Computed values

| Crystal | Case | Functional | Remark | Result |
|---|---|---|---|---|
| hydrogen-passivated silicon (001) 2×1 surface at +1.5% strain parallel to the surface | reaction SiCl2(g) + H* → SiHCl2* (insertion in a surface bond) at a surface Si atom, cell cross-section 2.44 nm² parallel to the surface | HSE06-D3(BJ)//r2SCAN+rVV10 | not checked against measurements | E<sub>ads</sub> before reaction (negative = bound) -0.97 eV; E<sub>rxn</sub> (product vs. separated reactants) -2.19 eV |
| hydroxylated (101) face of α-cristobalite (SiO<sub>2</sub>) bearing 4.9 Q³ silanols per nm² | etch step (*O)SiF3 + CH3F(g) → *OCH3 + SiF4(g) (CH3F breaking the last Si-O back bond; once the site has reacted with 2 HF), computational cell spanning 1.63 nm² in the surface plane | rev-vdW-DF2//r2SCAN+rVV10 | not checked against measurements | adsorption energy E<sub>ads</sub> before reaction (negative = exothermic) -0.34 eV; energy of the separated products relative to the separated reactants -0.25 eV; E(adsorbed products) − E(separated reactants) -0.26 eV; E<sub>des</sub> of the gaseous product 0.01 eV |